Simulation summary

CdSiNSb in P3m1, #156 (under uniaxial strain of -0.75% in the [1-100] direction) was studied in PBE, where its energy relative to the unstrained cell equals 0.349 meV/atom and its uniaxial stress, positive in tension equals -0.707 GPa.
TiNbVN3 in Imm2 (+4.5% biaxial strain in the (100) plane) was studied in MACE-MPA-0 (machine-learned potential), where its energy relative to the unstrained cell equals 45.62 meV/atom and its mean in-plane stress, positive in tension equals 15.86 GPa.
SrCa3Hg2Sn2 in P-4m2 (-1.5% uniaxial strain along [001]) was studied in PBE (remark: doubtful), where its energy relative to the unstrained cell equals 1.379 meV/atom.
Within PBEsol, Co3NiGeSi3 in R3, #146 (-2% biaxial strain parallel to (0001)) (remark: doubtful) is found to have an energy relative to the unstrained cell of 11.40 meV/atom.
Pb4SnSe5 in I4/mmm (+2.25% shear strain between [100] and [001]) was studied in PET-OMAD-S (machine-learned potential), where its energy relative to the unstrained cell equals 0.453 meV/atom and its shear stress equals 0.227 GPa.
ZrSn3S8 in R-3m, #166 (under uniaxial strain of -2% in the [0001] direction) was studied in PET-OMat-S (machine-learned potential), where its energy relative to the unstrained cell equals 2.228 meV/atom and its uniaxial stress, positive in tension equals -1.476 GPa.
Ge2BiSb3Te8 in Pm, #6 (biaxially strained by -2.4% in the (001) plane, cell otherwise fixed) was studied in rev-vdW-DF2, where its energy relative to the unstrained cell equals 12.43 meV/atom and its mean in-plane stress, positive in tension equals -2.538 GPa.
Within MACE-MPA-0 (machine-learned potential), Pb2HfTiO6 in Fm-3m, #225 (biaxially strained by +2% in the (001) plane, cell otherwise fixed) is found to have an energy relative to the unstrained cell of 12.84 meV/atom and a mean in-plane stress, positive in tension of 7.289 GPa.
Within PBE, CdAgPO4 in Cmcm, #63 (-0.5% biaxial strain parallel to (001)) is found to have an energy relative to the unstrained cell of 0.304 meV/atom and a mean in-plane stress, positive in tension of -0.758 GPa.
Within PET-OMat-S (machine-learned potential), Sc4YN5 in I4/mmm, #139 (under uniaxial strain of +1% in the [001] direction) is found to have an energy relative to the unstrained cell of 1.141 meV/atom and a uniaxial stress, positive in tension of 2.984 GPa.
Fe in I4/mmm, #139 (-2.4% biaxial strain parallel to (110)) was studied in PET-OMat-S (machine-learned potential) (remark: doubtful), where its energy relative to the unstrained cell equals 9.271 meV/atom and its mean in-plane stress, positive in tension equals -7.416 GPa.
Ga3AlAs2Sb2 in R3m, #160 (+0.75% biaxial strain parallel to (0001)) was studied in PBE, where its energy relative to the unstrained cell equals 0.976 meV/atom and its mean in-plane stress, positive in tension equals 0.840 GPa.
Within PBEsol, a 2D sheet of SnGeSb4Te8 (both in-plane lattice constants changed by +4%) is found to have an energy relative to the unstrained cell of 21.20 meV/atom and a mean in-plane stress, positive in tension of 3.674 N/m.
Fe3Co2Mn in P4/mmm, #123 (-1% biaxial strain parallel to (001)) was studied in MEAM (force field), where its energy relative to the unstrained cell equals 1.203 meV/atom and its mean in-plane stress, positive in tension equals -1.592 GPa.
Within PBE, ZnTlGaO4 in R3m, #160 (under uniaxial strain of +2% in the [11-20] direction) is found to have an energy relative to the unstrained cell of 1.735 meV/atom and a uniaxial stress, positive in tension of 2.154 GPa.
Within SevenNet-0 (machine-learned potential), Ta2O5 in Pmm2, #25 (biaxially strained by +3% in the (001) plane, cell otherwise fixed) (remark: doubtful) is found to have an energy relative to the unstrained cell of 34.44 meV/atom and a mean in-plane stress, positive in tension of 13.41 GPa.
Within PET-OMat-S (machine-learned potential), Co3Ni4Cu3 in P3m1, #156 (-1% biaxial strain parallel to (0001)) is found to have an energy relative to the unstrained cell of 2.749 meV/atom and a mean in-plane stress, positive in tension of -4.062 GPa.
Within PBEsol, Ba3ZrTi2O9 in P4mm, #99 (-3.6% biaxial strain parallel to (001)) is found to have an energy relative to the unstrained cell of 27.69 meV/atom and a mean in-plane stress, positive in tension of -8.297 GPa.
Within SevenNet-0 (machine-learned potential), Li4Ag2ZnGe in R3m, #160 (+1.5% strain along [0001], no Poisson relaxation) is found to have an energy relative to the unstrained cell of 0.788 meV/atom and a uniaxial stress, positive in tension of 1.019 GPa.
Sn2GeTe3 in P-3m1, #164 (under uniaxial strain of +1.2% in the [1-100] direction) was studied in LDA, where its energy relative to the unstrained cell equals 0.277 meV/atom and its uniaxial stress, positive in tension equals 0.296 GPa.
Within PET-OMAD-S (machine-learned potential), PtPd2NiGe4 in Pm, #6 (biaxially strained by -4.5% in the (001) plane, cell otherwise fixed) is found to have an energy relative to the unstrained cell of 71.83 meV/atom and a mean in-plane stress, positive in tension of -18.92 GPa.
AgIn in P4/mmm, #123 (biaxially strained by +1% in the (100) plane, cell otherwise fixed) was studied in PET-OMat-S (machine-learned potential), where its energy relative to the unstrained cell equals 1.443 meV/atom and its mean in-plane stress, positive in tension equals 1.068 GPa.
CoNi3Si8 in P4/mmm, #123 (biaxially strained by +2% in the (001) plane, cell otherwise fixed) was studied in GFN1-xTB (tight binding), where its energy relative to the unstrained cell equals 8.555 meV/atom and its mean in-plane stress, positive in tension equals 4.302 GPa.
Cd6S3SeTe2 in P3m1, #156 (biaxially strained by +4.5% in the (0001) plane, cell otherwise fixed) was studied in PBE, where its energy relative to the unstrained cell equals 31.65 meV/atom and its mean in-plane stress, positive in tension equals 3.631 GPa.